First-principles data

* monoclinic Li2NiMn(PO4)2 [P21/m, no. 11]: HSE06 strength of the strongest infrared line in HSE06 1622 km/mol per formula unit, strength per volume of all the infrared lines in HSE06 59.49 km/mol per Å³, share of the strongest infrared line in the strength of all, in HSE06 19 %, highest vibration at Γ, without the longitudinal shift, in HSE06 1155 cm⁻¹
* monoclinic Mn7F16 [C2/m, no. 12]: HSE06 strength of the strongest infrared line in HSE06 699 km/mol per formula unit, strength per volume of all the infrared lines in HSE06 20.57 km/mol per Å³, share of the strongest infrared line in the strength of all, in HSE06 11 %, highest vibration at Γ, without the longitudinal shift, in HSE06 623 cm⁻¹
* Ruddlesden-Popper Ba2ZrO4 [I4/mmm, no. 139]: HSE06 strength of the strongest infrared line in HSE06 1897 km/mol per formula unit, strength per volume of all the infrared lines in HSE06 63.21 km/mol per Å³, share of the strongest infrared line in the strength of all, in HSE06 26 %, highest vibration at Γ, without the longitudinal shift, in HSE06 541 cm⁻¹
* CuPO3F [P21/c]: HSE06+D3 strength of the strongest infrared line in HSE06 799 km/mol per formula unit, strength per volume of all the infrared lines in HSE06 42.25 km/mol per Å³, share of the strongest infrared line in the strength of all, in HSE06 24 %, highest vibration at Γ, without the longitudinal shift, in HSE06 1271 cm⁻¹